First-principles data

ZrRhAs in F-43m | GGA-PBEsol | magnetic moment per atom: 0.00 μ_B/atom